First-principles data

Within r2SCAN+rVV10, a freestanding (001)-oriented Hf0.5Zr0.5O2 thin film 6 cation layers thick, cut from the ferroelectric orthorhombic Pca2_1 phase (alternating hafnium and zirconium planes, polar c axis, 3 H2O taken up for every 26 Å² of each face, faces designated by the polarization as cut) (remark: not checked against measurements; the film left that phase as it relaxed, and what it became depends on the search) is found to have an excess stress per surface in the direction of the 5.04 Å cell edge (positive values tensile) of -1.71 N/m, an excess in-plane normal force per unit width per face perpendicular to the 5.04 Å cell edge (positive in tension) of 2.90 N/m and a magnitude of the excess stress σ_xy per face (x along the 5.04 Å cell edge) of 0.26 N/m.